Crystal, System, Method, Remark, Result
amorphous Fe37Ni36B12Si10Cr5, -, DFT (r2SCAN), a learned potential made the glass; some cells are partly ordered; this method failed its lab check, vibrational thermal conductivity κ_vib (300 K) 0.88 W/m·K
As22Sb39Te39 glass (at.%), -, r2SCAN+rVV10, a learned potential made the glass; this method failed its lab check; its conductivities tend to be low, Allen–Feldman thermal conductivity κAF at T = 600 K 0.159 W/m·K
O60La20Al20 glass, C substituting for O (C_{O}), hybrid DFT (HSE06), this method missed its lab check; a learned potential made the glass, "standard deviation of the vertical +2 → +1 trap level above the valence band edge, taken over sites 0.28 eV; standard deviation of the vertical +1 → +2 trap level above the valence band edge, taken over sites 0.32 eV; standard deviation of the vertical +1 → 0 trap level above the valence band edge, taken over sites 0.21 eV; standard deviation of the vertical 0 → +1 trap level above the valence band edge, taken over sites 0.40 eV; standard deviation of the vertical -1 → 0 trap level above the valence band edge, taken over sites 0.33 eV; standard deviation of the vertical -1 → -2 trap level above the valence band edge, taken over sites 0.22 eV"
Zr0.9Ba0.1O0.95N0.633 glass, -, r2SCAN+rVV10, a learned potential made the glass; this method failed its lab check; its conductivities tend to be low, Allen–Feldman thermal conductivity κAF at T = 100 K 0.450 W/m·K; Allen–Feldman thermal conductivity κAF at T = 150 K 0.626 W/m·K; Allen–Feldman thermal conductivity κAF at T = 200 K 0.750 W/m·K; Allen–Feldman thermal conductivity κAF at T = 250 K 0.836 W/m·K; Allen–Feldman thermal conductivity κAF at T = 400 K 0.969 W/m·K; Allen–Feldman thermal conductivity κAF at T = 500 K 1.01 W/m·K